Computed values

Ge(100)-(2×1), with one OH and one H on each dimer, and every OH on the same side of the row, N atom (in C8H25HfN4; bonded to 2 C and Hf, and to Ge of the surface) of reacted Hf(NMe2)4 (turned into C8H26HfN4O (with H2O from the slab, on Ge and O)), coverage 0.78 per nm² by r2SCAN ΔSCF on r2SCAN+rVV10 geometries (remark: its lab check passed, but had no case like this; other products may be lower) → N 1s core ionization energy (relative to the vacuum level of the surface with no adsorbate, calibrated using one experimental peak) 403.28 eV
structural model 2 of SiO<sub>2</sub> on (111)-oriented Si, Si atom (bonded to 3 O at 1.62 to 1.63 Å; 0.0 Å from the defect's centre; 1.2 Å into the amorphous SiO2 from the interface) at a Si dangling bond (backed by three O) (charge 0; spin moment 1 μB; 1.2 Å into the amorphous SiO2 from the interface) in a stack by HSE06 hybrid DFT (remark: one small model of the interface) → ground-state IAO charge of Si 1.38 e
reaction AlH3(N(CH3)3)* → AlH3* + N(CH3)3* on Al/Cu-terminated θ-CuAl2(101) by harmonic transition-state theory on r2SCAN+rVV10//rev-vdW-DF2 (remark: the same calculation in rev-vdW-DF2 missed its lab check on barriers; the barrier may be far too high, as the path may not begin at the reactant's lowest pose; it probably has a faster way to split) → log10 of the reverse rate constant in s⁻¹ at 300 °C, per site at unit coverages 5.8, log10 of the reaction probability per gas-surface collision at 300 °C 0.0
amorphous InGaZnO<sub>4</sub> slab bearing 6.9 OH per square nanometer of surface, band of the Ti-O stretch of O bonded to Ga and Ti (one mode per cell) at the reacting site after the step O-H* + TiCl4 → O-TiCl3* + HCl, simulation cell of 1.2 nm² by GGA-PBEsol (remark: such values missed their lab check in r2SCAN+rVV10; one small patch, and a learned potential made the glass; the product may have lower forms) → ν̃_harm 852 cm-1
perovskite-phase KTaO<sub>3</sub>, (110) film at -2% biaxial strain, space group Cmmm by r2SCAN+rVV10 (remark: not checked against measurements) → normalized projection of the VBM onto O atoms 1, Ta-projected weight of the conduction band edge 0.93
short-circuited CoSi<sub>2</sub>(001)/Hf<sub>0.5</sub>Zr<sub>0.5</sub>O<sub>2</sub>(001)/CoSi<sub>2</sub>(001) capacitor with a ferroelectric Pca2_1 film and Si-terminated electrodes, 8 cation planes thick, ordered alloy, fluorite-type CoSi2 strained to fit the film, abrupt single-domain model, polarization counted from cubic fluorite, with 1/2 O added and 1/2 H added for each outermost cation at its top interface, polarized away from the top interface, at the interface that the polarization points toward by r2SCAN+rVV10 (remark: not checked against measurements; the electrode is strained by up to 5.1%; an electrode reconstructed) → areal density of contacts between oxygen in the film and silicon in the electrode 7.6 per nm², smallest interatomic separation between film-side O and electrode-side Si 1.72 angstrom, average contact length d<sub>avg</sub> from oxygen in the film to silicon in the electrode 1.72 angstrom, areal density of contacts between zirconium in the film and silicon in the electrode 15.1 per nm², smallest interatomic separation between film-side Zr and electrode-side Si 2.85 angstrom, average contact length d<sub>avg</sub> from zirconium in the film to silicon in the electrode 2.95 angstrom
polar orthorhombic (Pca21) HfO2 with Gd on 6.25% of the cation sites and compensating vacancies on 1.56% of the O sites, (001) film at 0% biaxial strain, one quasi-random Hf30Gd2O63 cell, uniform polarization reversal with oxygen crossing the cation planes, through Pbcm by HSE06 on r2SCAN+rVV10 geometries (remark: not checked against measurements) → ferroelectric switching barrier 188.7 meV per formula unit
amorphous Ta<sub>2</sub>O<sub>5</sub> with 4.7 OH groups per square nanometer, reaction O-H* + AlMe2(OiPr) → O-AlMe(OiPr)* + CH4 (first ligand exchange), surface supercell of 1.27 nm² by transition-state theory on RPBE//r2SCAN+rVV10 (remark: r2SCAN+rVV10 missed its lab check on barriers; one patch of a glass that a learned potential made) → log10 of the rate coefficient in s⁻¹ for crossing the barrier out of the adsorbed state at 100 °C 6.9, log10 of the rate coefficient in s⁻¹ for crossing the barrier out of the adsorbed state at 200 °C 7.9, log10 of the rate coefficient in s⁻¹ for crossing the barrier out of the adsorbed state at 300 °C 8.5, log10 of the rate coefficient in s⁻¹ for crossing the barrier out of the adsorbed state at 400 °C 9.0
the reaction Hf(cyclo[CCHCHCHCH])Cl3* → HfCl3* + cyclo[CCHCHCHCH]* on Si-terminated HfSi(210) (axes b < c < a) by RPBE//rev-vdW-DF2 (remark: this method puts whole depositions too far uphill; an adsorbate's ring lies on the surface, and has nearly left its metal) → surface reaction energy ΔE, each adsorbate in its own cell -0.49 eV
4H-SiC(0001), with one H on each top Si atom, band of the bend of SiH bonded to three C (6 modes per cell) at the reacting site after the step Si-H* + SiMe3(NMe2) → Si-SiMe3* + HNMe2, 1.0 nm² cell by r2SCAN+rVV10 (remark: not checked against measurements; the product may have lower forms; less sure, as it couples to atoms that were held) → I<sub>IR</sub> per cell (E ⊥ surface) 0.3 km/mol
SiH<sub>2</sub>F on the Ni/Si-terminated NiSi(010) surface (b < a < c setting) by rev-vdW-DF2 (remark: this method missed its lab check; a bond is so stretched that an adsorbate may be little more than its pieces; some starts fell apart, so it may be short-lived) → E<sub>form</sub> (ref. HF(g), SiH<sub>4</sub>(g), H<sub>2</sub>(g)) -2.16 eV
amorphous In-Ga-Zn oxide (In:Ga:Zn = 2:1:2), O atom (bonded to 1 In, 1 Ga and 2 Zn; 3.26 Å from the defect) at an O vacancy holding one H (charge +1; as H on metal; the missing O was bonded to 1 Ga and 3 Zn; nearest metals Zn at 2.0 Å, Zn at 2.2 Å, Ga at 2.3 Å, Zn at 2.7 Å and Zn at 3.3 Å) by LAK on r2SCAN geometries (remark: such values missed their lab check; a learned potential made the glass) → ¹⁷O quadrupole coupling C_Q (eQV_zz/h) -2.63 MHz
In-Ga-Zn oxide (amorphous, 2:2:1 metal atomic ratio), O atom (neighbours Zn at 1.94 Å (which has 4 O), Zn at 1.97 Å (5 O), In at 2.04 Å (6 O)), pristine structure from quench run 8, 1 eV line broadening, absolute energy scale set by the measured peak of ZnO by r2SCAN with half a core hole (remark: such values missed their lab check; a learned potential made the glass) → E<sub>peak</sub> (O K-edge XAS, peak 5 of 5) 546.0 eV
reaction in water of the HF<sub>2</sub>⁻ anion with the silicon nitride model compound Si(NH<sub>2</sub>)<sub>2</sub>F-NHSiH<sub>3</sub> to break the Si–N bond, 1 M etchant, 6 more waters treated explicitly, associative channel by ωB97M-V/SMD//B3LYP-D4 (remark: this method missed its lab check) → ΔG<sub>TS2</sub> relative to the free reactants (Si-O bond forming, T = 25 °C) 17.1 kJ mol⁻¹, Gibbs energy ΔG of the 2nd intermediate (addition complex) relative to the infinitely separated reactants at 25 °C 12.3 kJ mol⁻¹, TS3 Gibbs energy vs. free reactants (2 H transfers, 25 °C) 18.1 kJ mol⁻¹
zincblende InP, In-on-P antisite, charge +1, spin 3/2, about Td symmetry, nucleus: P with 4 In at 2.55 to 2.56 Å, 8.38 Å from the atom with the most spin, mean of 12 alike by HSE06 hybrid DFT (remark: the isotropic part lacks core polarization) → smallest-magnitude principal value of the ³¹P hyperfine tensor 4.87 MHz, ³¹P principal hyperfine coupling constant (intermediate in magnitude) 4.92 MHz, ³¹P HFC A<sub>zz</sub> (principal value of largest magnitude) 10.0 MHz
wurtzite GaN (space group P6<sub>3</sub>mc, hexagonal), pair made of Ga-site Ca and a N vacancy, charge 0, atom: Ca with 3 N at 2.22 to 2.25 Å, part of the defect by r2SCAN ΔSCF (remark: such values missed their lab check, which had only other elements) → Ca 2p core-level binding energy shift relative to substitutional Ca on the Ga site in charge state -1 1.06 eV, initial-state contribution to the Ca 2p core-level shift relative to substitutional Ca on the Ga site in charge state -1 1.26 eV, final-state screening term in ΔE<sub>B</sub>(Ca 2p) relative to Ca_Ga(q = -1) -0.20 eV
CuAu-I ordered In<sub>0.5</sub>Ga<sub>0.5</sub>As (space group P-4m2, tetragonal), pair made of the H interstitial and the H interstitial, In and Ga in alternate (001) planes (the real alloy is mostly random), charge 0, Cs symmetry, local vibrational mode: the highest of 4, mainly a stretch of H-H by r2SCAN meta-GGA → fractional contribution of one of the defect's two hydrogen atoms to the kinetic energy of the mode 0.50, fraction of the mode's kinetic energy on the other of the two defect H atoms 0.50, tilt of the oscillation direction away from the c-axis for one of the two H atoms of the defect complex 22 °
amorphous HfO<sub>2</sub>/amorphous SiO<sub>2</sub> stack sandwiched between TiN(001) electrodes with 1.7 additional oxygen atoms/nm², Si atom (bonded to 3 O at 1.64 to 1.65 Å and 1 N at 1.67 Å; bonded to the added N; 3.6 Å into the amorphous SiO2 from the electrode's outer plane) at N on O's site (2.1 Å into the amorphous SiO2 from the electrode's outer plane) in a stack by r2SCAN meta-GGA (remark: one small model of the interface; the stack has a lower, rebuilt form) → Bader charge on Si in the ground state 3.31 e, electron gain Δn at the core-hole site (bands within ~1 eV of E<sub>F</sub>) 0.00
a single Co adatom at an A step (with a square microfacet) of Ag(111) by r2SCAN+rVV10 → energy at the lower step edge relative to the terrace -0.717 eV
the aqueous equilibrium [Ni(C2H3O2)2(H2O)3] + C2H3O2⁻ ⇌ [Ni(C2H3O2)3(H2O)3]⁻, ligand, in any protonation state: acetate by LC-ωPBE-D3(BJ)/SMD//B3LYP-D4 with no outer waters (remark: the same calculation in ωB97M-V/SMD missed its lab check; the method's mean absolute error on like measurements is 10.4 log units) → log10 K<sub>assoc</sub> at T = 25 °C 3.0
gaseous ZrCl3(SMe), name: trichloro(methanethiolato)zirconium by binary-encounter-Bethe (BEB) theory on G0W0 levels//ωB97X-D3(BJ) (remark: not checked against measurements) → σ<sub>max</sub> (total electron-impact ionization) 21.2 Å², electron energy at which the ionization cross section peaks 68 eV
zincblende Si<sub>0.5</sub>Ge<sub>0.5</sub>, Si-site Ag, an ordered alloy, charge +1, spin 1, about Cs symmetry, nucleus: Si with 4 Ge at 2.37 to 2.40 Å, 4.72 Å from the atom with the most spin, mean of 2 alike by r2SCAN on HSE06 geometries (remark: the isotropic part lacks core polarization) → isotropic hyperfine constant a(²⁹Si) -4.41 MHz, A<sub>dip</sub>(²⁹Si) (A∥ = A<sub>iso</sub> + 2A_dip) -2.00 MHz
near-interface Si vacancy in SiO<sub>2</sub>/Si<sub>0.5</sub>Ge<sub>0.5</sub>(001) with the Si<sub>0.5</sub>Ge<sub>0.5</sub> strained to match Si, 4.9 Å into Si<sub>0.5</sub>Ge<sub>0.5</sub> from interface 1, site bonded to 2 Ge + 2 Si, E<sub>F</sub> at the Si<sub>0.5</sub>Ge<sub>0.5</sub> VBM, against Si by HSE06 hybrid DFT (remark: one site in one model; the defect moves or rebonds away from this site; not checked against measurements) → formation energy (q = -3) 4.78 eV
V_O–N complex near the a-HfO<sub>2</sub>/a-InGa<sub>3</sub>Zn<sub>2</sub>O<sub>8</sub> interface, in the amorphous InGa<sub>3</sub>Zn<sub>2</sub>O<sub>8</sub>, 1.4 Å away from interface 1 by HSE06 hybrid DFT (remark: one site in one model; the glass itself may hold the carrier; the passivant doesn't stay bonded at the defect; includes a wider rearrangement of the stack; its depth differs with its charge; this method missed its lab check) → +5/+4 CTL referenced to the VBM of amorphous InGa<sub>3</sub>Zn<sub>2</sub>O<sub>8</sub> 2.48 eV, +4/+1 CTL referenced to the VBM of amorphous InGa<sub>3</sub>Zn<sub>2</sub>O<sub>8</sub> 2.59 eV
amorphous ternary oxide containing indium and zinc in a mole ratio of 1 to 2, O atom (bonded to 2 In and 2 Zn; 2.71 Å from the defect) at an O vacancy holding one H (charge +1; as H on metal; the missing O was bonded to 4 Zn; nearest metals Zn at 1.9 Å, Zn at 1.9 Å, Zn at 2.0 Å, Zn at 2.5 Å and Zn at 3.5 Å) by r2SCAN meta-GGA (remark: such values missed their lab check; a learned potential made the glass) → ¹⁷O quadrupole coupling C_Q (eQV_zz/h) 2.69 MHz, electric-field-gradient (EFG) asymmetry η 0.55
aqueous [Zr(C2H3O2)(OH)(H2O)5]²⁺, dodecahedral, singlet, ligand bound by 2 carboxyl O; ligand, in any protonation state: acetate by ωB97M-V/SMD//B3LYP-D4 with 12 explicit outer waters → net intrinsic atomic orbital charge of the outer-sphere water molecules 0.59 e
W(110), with half a layer of O in threefold hollows (2×1), band of the antisymmetric C-H stretch of CH3 bonded to Si (6 modes per cell) at the reacting site after the step SiMe3(NMe2) → SiMe3* + NMe2*, 1.1 nm² cell by r2SCAN+rVV10 (remark: such values missed their lab check in r2SCAN+rVV10; the product may have lower forms) → intensity-weighted band center in the harmonic approximation 3087 cm-1, band position with Morse anharmonic correction 2960 cm-1, ω<sub>harm</sub> (D in place of H) 2282 cm-1
MgO (space group Fm-3m), Ga on Mg's site next to a vacancy of O, charge 0, spin 1/2, about C4v symmetry, nucleus: O with 5 Mg at 2.09 to 2.10 Å and 1 Ga at 2.34 Å, 2.34 Å from the atom with the most spin by r2SCAN on HSE06 geometries (remark: in a test radical the isotropic part was over 25% off the all-electron value) → ¹⁷O isotropic hyperfine coupling constant -60.6 MHz, A<sub>dip</sub>(¹⁷O) (A∥ = A<sub>iso</sub> + 2A_dip) -6.18 MHz
amorphous ternary oxide containing indium and zinc in a mole ratio of 1 to 5, O atom (bonded to 1 In and 3 Zn at 1.95 to 2.16 Å), pristine structure from quench run 3 by r2SCAN meta-GGA (remark: such values missed their lab check; a learned potential made the glass) → ¹⁷O quadrupole coupling C_Q (eQV_zz/h) 1.28 MHz, electric-field-gradient (EFG) asymmetry η 0.85
Re-substituted 2H-WSe<sub>2</sub> (P63/mmc, 3.12% of W replaced, N_Re = 5.0×10²⁰ cm⁻³), bulk layered material, dopants in the neutral charge state, periodically repeated, pristine-host r2SCAN+rVV10 cell, C2v (mm2) point symmetry at the dopant site, without SOC by TASK on r2SCAN+rVV10 geometries (remark: not checked against measurements; another form is close in energy, and other methods may prefer it) → rhenium character of the conduction band edge 8.8 %, CBM spin splitting (minority − majority) -0.111 eV
YAG (Y3Al5O12) (space group Ia-3d), Pd on Y's site by r2SCAN with HSE06 band edges (remark: less sure for a partly filled d or f shell; the host's gap may be too narrow) → (+1/0) donor level above the valence band 1.58 eV, (+1/0) donor level below the conduction band 4.67 eV, (0/−1) acceptor level above the valence band 2.65 eV, (0/−1) acceptor level below the conduction band 3.60 eV, (−1/−2) double acceptor level above the valence band 4.22 eV, (−1/−2) double acceptor level below the conduction band 2.04 eV
AlP (F-43m) at a substitutional Si doping level of 3.8×10²⁰ cm⁻³ (Al-site dopant fraction x = 1.56%), host at its undoped r2SCAN lattice constants, with an ordered array of neutral impurities by r2SCAN meta-GGA (remark: the same calculation in HSE06 missed its lab check) → relative change in optical effective mass due to spin-orbit coupling for the undoped host with rigid bands at the same electron density 0.0 %